| formula | symmetry | system | functional | result |
|---|---|---|---|---|
| MoW<sub>5</sub> | C2/m, #12 | +1.2% biaxial strain in the (100) plane | r2SCAN | distance from Mo to its farthest first-shell neighbor 2.760 angstrom; relative change in the (100) interplanar spacing -0.832 % |
| Ti2CoNiSi2 | R3m | +2% biaxial strain in the (0001) plane | PBEsol | calculated VBM–CBM gap 0.00 eV |